At the HSE06 hybrid DFT level, the P21/c monoclinic phase of Hf0.25Zr0.75O2 with Sr dopants at 6.25% of cation sites and charge-neutralizing O vacancies at 3.12% of sites (stress-free, one quasi-random Zr23Hf7Sr2O62 cell) shows a mean static dielectric constant at fixed strain of 19.1, a lowest principal low-frequency permittivity at constant strain, electronic plus ionic of 16.3, an ε2^S (static, ε1^S ≤ ε2^S ≤ ε3^S, principal values) of 20.2 and a highest principal static relative permittivity at constant strain of 20.8.
According to DFT (PBEsol), a perovskite cell of 8 BaTiO3 units with 2 of its barium atoms replaced by lead (one quasi-random cell, stress-free, space group Cm, pseudocubic axes a ≤ b ≤ c, single domain at 0 K and fixed strain) (remark: the same calculation in r2SCAN+rVV10 missed its lab check; the cell is polar, so this may be a frozen ferroelectric's response) has an average static dielectric constant of 120, a static relative permittivity along the a axis of 157, a total (electronic + ionic) dielectric constant along b of 157 and a static k value in the c direction of 47.1.
According to DFT (PBEsol), the P42/nmc polymorph of ZrO2 with an overall cation-site Al occupancy of 12.5%, a compensating O-site vacancy fraction of 3.12% and the dopants ordered to fill contiguous cation planes one at a time, perpendicular to the polar polymorph's c axis (stress-free, Zr28Al4O62 cell) (remark: the same calculation in r2SCAN+rVV10 missed its lab check; the cell is held, and may deform if free; functionals disagree widely; the atoms moved further after the cell was relaxed, which leaves some stress) has a mean static dielectric constant at fixed strain of 40.6, a lowest principal low-frequency permittivity at constant strain, electronic plus ionic of 20.4, an ε2^S (static, ε1^S ≤ ε2^S ≤ ε3^S, principal values) of 49.4 and a highest principal static relative permittivity at constant strain of 52.1.
According to r2SCAN meta-GGA, tetragonal (P42/nmc) HfO2 with Se on 3.12% of the anion sites (stress-free, Hf32O62Se2 cell) (remark: the same calculation in r2SCAN+rVV10 missed its lab check; the tetragonal cell is distorted, and is tetragonal only on average) has a mean static dielectric constant at fixed strain of 28.6, a lowest principal low-frequency permittivity at constant strain, electronic plus ionic of 19.3, an ε2^S (static, ε1^S ≤ ε2^S ≤ ε3^S, principal values) of 30.5 and a highest principal static relative permittivity at constant strain of 35.9.
According to r2SCAN+rVV10 with PBEsol's Born charges and ε∞, a (001) superlattice of anatase TiO2 and HfO2 (2 and 1 cation planes in turn, stress-free, space group C2/c, the ideal anatase cell's axes a ≤ b, single domain at 0 K and fixed strain) (remark: this method missed its lab check) has an average static dielectric constant of 37.7, a total (electronic + ionic) out-of-plane dielectric constant of 20.3, a static relative permittivity along the a axis of 46.3, a total (electronic + ionic) dielectric constant along b of 46.3 and a static k value in the c direction of 20.4.
At the DFT-LDA level, Sr-doped m-ZrO2 (space group P21/c), 3.12 cat.% Sr, with 1.56% compensating and 1.56% uncompensated vacancies on the O sites (stress-free, one quasi-random Zr31SrO62 cell) (remark: not checked against measurements) shows a mean static dielectric constant at fixed strain of 19.7, an average ion-clamped dielectric constant ε∞ of 5.60, a lowest principal low-frequency permittivity at constant strain, electronic plus ionic of 16.1, an ε2^S (static, ε1^S ≤ ε2^S ≤ ε3^S, principal values) of 20.7 and a highest principal static relative permittivity at constant strain of 22.5.
According to r2SCAN+rVV10, polar orthorhombic (Pca21) HfO2 with Ba on 3.12% of the cation sites and Mo on 3.12% of the cation sites (stress-free, one quasi-random Hf30BaMoO64 cell) has a mean static dielectric constant at fixed strain of 23.6, an εaa(0) at fixed strain, a being the long axis of 20.8, a static dielectric tensor component ε22 at constant strain of 25.7 and an ε33^S (static, polar axis c) of 24.3.
At the DFT-LDA level, Ruddlesden-Popper Sr4Zr3O10 ((001) film at 0% biaxial strain, space group P21/c, the ideal Ruddlesden-Popper cell's axes a ≤ b, single domain at 0 K and fixed strain) (remark: not checked against measurements; the Ruddlesden-Popper cell can't hold tilts that may lower it) shows an average static dielectric constant of 27.4, a static εr perpendicular to the film surface of 21.1, a static relative permittivity along the a axis of 30.5, a total (electronic + ionic) dielectric constant along b of 30.5 and a static k value in the c direction of 21.1.
According to r2SCAN+rVV10 with PBEsol's Born charges and ε∞, a rutile cell of 16 TiO2 formula units in which 1 In and 1 Sb occupy Ti sites (lowest arrangement found, stress-free, space group P1, the ideal rutile cell's axes a ≤ b, single domain at 0 K and fixed strain) (remark: this method missed its lab check; the rutile cell can't hold a distortion that may lower it; functionals disagree over twofold along one direction; functionals disagree on whether it's polar; the cell is polar, so this may be a frozen ferroelectric's response; undoped rutile TiO2 comes out much too soft) has an average static dielectric constant of 320, a static relative permittivity along the a axis of 230, a total (electronic + ionic) dielectric constant along b of 241 and a static k value in the c direction of 488.
At the r2SCAN+rVV10 level, Sn-doped polar orthorhombic ZrO2 (Pca2₁) with Sn on 6.25% of cation sites ((001) film at 0% biaxial strain, one quasi-random Zr30Sn2O64 cell) (remark: not checked against measurements) shows a mean static dielectric constant at fixed strain of 25.0, a static dielectric constant perpendicular to the film plane at constant strain of 27.7, an average ion-clamped dielectric constant ε∞ of 5.03, an εaa(0) at fixed strain, a being the long axis of 20.8, a static dielectric tensor component ε22 at constant strain of 26.4 and an ε33^S (static, polar axis c) of 27.7.
At the r2SCAN meta-GGA level, tetragonal (P42/nmc) ZrO2 with La on 6.25% of the cation sites and Cl on 3.12% of the anion sites (stress-free, one quasi-random Zr30La2O62Cl2 cell) (remark: the same calculation in r2SCAN+rVV10 missed its lab check; the tetragonal cell is distorted, and is tetragonal only on average) shows a mean static dielectric constant at fixed strain of 34.1, a lowest principal low-frequency permittivity at constant strain, electronic plus ionic of 23.5, an ε2^S (static, ε1^S ≤ ε2^S ≤ ε3^S, principal values) of 33.1 and a highest principal static relative permittivity at constant strain of 45.6.
According to r2SCAN meta-GGA, monoclinic (P21/c) ZrO2 with Al on 6.25% of the cation sites and Cl on 3.12% of the anion sites (stress-free, one quasi-random Zr30Al2O62Cl2 cell) has a mean static dielectric constant at fixed strain of 19.8, a lowest principal low-frequency permittivity at constant strain, electronic plus ionic of 16.8, an ε2^S (static, ε1^S ≤ ε2^S ≤ ε3^S, principal values) of 20.6 and a highest principal static relative permittivity at constant strain of 22.0.